First-principles data

formula  symmetry  system  theory  remark  result  measured
BaRu2O6  P-31m  (11-20) surface, 10.6 Å film  PBEsol  -  surface energy 0.68 J/m²  -
AlAsSiS  P3m1  sheet, 3 layers  HSE06+D3  -  calculated band gap 0.98 eV  -
Au7CuAl2  I4/mmm  neutral antisite copper on the aluminum sublattice (Cu(Al)), 30-atom simulation cell  PBEsol  -  density of states within about 0.4 eV of the Fermi level 0.323 states/eV per atom  -
Ti5NbC2  Pm  -  r2SCAN  -  density of states within about 0.4 eV of the Fermi level 0.747 states/eV per atom; energy of mixing from Nb3C and Ti3C in the Pmmn structure 3.235 meV/atom  -
TaSi2  P3_112  gold-for-tantalum substitution (Au(Ta)), substituted fraction x = 1/9  PBEsol  -  density of states within about 0.4 eV of the Fermi level 0.307 states/eV per atom  -
Sr2ScRuO6  C2/m  neutral vacant oxygen site (Va(O)) (5-fold site), 30-atom simulation cell  B3LYP  not the ground state  calculated gap between filled and empty levels 0.000 eV; net spin moment of the cell 9 μB; largest spin moment on one atom 2.168 μB  -
YGaF6(001) surface  Fm-3m  16.2 Å thick film  BLYP  -  ionization potential 8.66 eV  -
L12 FePd3(311) surface  Pm-3m  4.6 Å thick film  AM05  -  density of states within about 0.2 eV of the Fermi level 0.701 states/eV per atom; largest spin moment on one atom 3.454 μB  -
Ti5Nb2  C2/c  -  r2SCAN  -  volume 17.5 Å³ per atom  -
TiNb  P4/nmm  -  mBEEF  -  density of states within about 0.2 eV of the Fermi level 1.625 states/eV per atom; mean Fermi velocity 3.325 10⁵ m/s  -
SrMg2Bi2  P-1  calcium-for-strontium substitution (Ca(Sr)), substituted fraction x = 1/5  PBEsol  -  substitution energy 0.40 eV  -
ZrIrCoZn  F-43m  platinum-for-iridium substitution (Pt(Ir)), substituted fraction x = 1/8  r2SCAN  doubtful: the cells may be in different spin or electronic states, so their differences needn't come from the stated change  density of states within about 0.4 eV of the Fermi level 0.504 states/eV per atom; net spin moment of the cell 3.339 μB  -
MgLa7  Fm-3m  neutral vacant magnesium site (Va(Mg)), 32-atom supercell, Mg-rich conditions  r2SCAN  -  defect formation energy 1.86 eV  -
CaMg5P4  P-3m1  neutral P vacancy (next to 3 Ca and 4 Mg), 40-atom cell, from the pure elements  HSE06  doubtful: it includes the strain energy of another functional's geometry  defect formation energy 4.05 eV  -
SrTiO3  R-3  -  rev-vdW-DF2  -  calculated band gap 3.72 eV  SrTiO3 (Pm-3m): band gap 3.2 eV (bulk)
Ga3B2P3Sb2  R3m  Al substituting for Ga (next to 3 P), 16.7% Al  optB88-vdW  -  density of states within about 0.4 eV of the Fermi level 0.125 states/eV per atom  -
Ba2F2BrI  P4mm  neutral F vacancy, 24-atom cell, from the pure elements  HSE06  doubtful: it includes the strain energy of another functional's geometry  defect formation energy 6.37 eV  -
Hf2Pt2AlSb  Fdd2  neutral antisite hafnium on the platinum sublattice (Hf(Pt)), 24-atom simulation cell  r2SCAN  -  mean outward shift of the defect site's first shell of neighbours 0.094 Å; largest shift of a host atom 0.490 Å  -
ordered Sn0.125Ge0.875Se0.375Te0.625  Pm  sulfur-for-tellurium substitution (S(Te)) (site 2 of 5), substituted fraction x = 1/10  SG4  doubtful: it includes the strain energy of another functional's geometry  substitution energy -0.23 eV  -
Ca2ScSbO6  Fm-3m  -  PBEsol  -  highest zone-centre vibration of the computed cell 862.5 cm⁻¹  -
Y3Pt2Si3  Cmcm  -  r2SCAN  -  density of states within about 0.4 eV of the Fermi level 0.332 states/eV per atom  -
Co4PtNi3  R3m  -  MACE-MPA-0 (machine-learned potential)  -  bulk modulus 202 GPa  -
antifluorite Li2O  -  rhenium-for-lithium substitution (Re(Li)), 2.5% Re doping  MS1  -  net spin moment of the cell 2 μB; largest spin moment on one atom 1.601 μB  -
Rb2LiTiCl6  P-3m1  neutral vacant rubidium site (Va(Rb)), 30 atoms per supercell, pure elements as reference  r2SCAN  -  defect formation energy 3.42 eV  -
Ta5Sb4  I4/m  -  HSE06  doubtful: it includes the strain energy of another functional's geometry  energy of formation -0.28 eV per atom  -
Ba4PI5  P-1  Te substituting for I (site 3 of 3), 1 in 15  optB86b-vdW  -  calculated widest gap near the Fermi level 1.464 eV; calculated gap between filled and empty levels 0.165 eV  -
V6Cr5Al  C2/m  Ti substituting for V (next to 1 Al, 7 Cr and 6 V), 1 in 12  PBEsol  -  density of states within about 0.4 eV of the Fermi level 0.956 states/eV per atom  -
Pd2B  Pnnm  silver-for-palladium substitution (Ag(Pd)), substituted fraction x = 1/16  HSE06  doubtful: it includes the strain energy of another functional's geometry  substitution energy 1.51 eV  -
Fe3Al  Fm-3m  -  HSE06  -  density of states within about 0.4 eV of the Fermi level 0.526 states/eV per atom; spin polarisation near the Fermi level -55.91 %; largest spin moment on one atom 2.953 μB  ordered moment 2.14 μB (for Fe, Fe I site)
Ca4Au3Sb  I4/mmm  neutral Ca vacancy, 32-atom cell, from the pure elements  r2SCAN  doubtful  defect formation energy 1.96 eV  -
Zr2Sn3S5Se5  P3m1  chlorine-for-sulfur substitution (Cl(S)) (site 3 of 5), substituted fraction x = 1/15  LDA  doubtful: it includes the strain energy of another functional's geometry  substitution energy -0.45 eV  -
ordered Hf0.2Zr0.2Ti0.6N  R3m  -  TM  -  density of states within about 0.4 eV of the Fermi level 0.386 states/eV per atom  -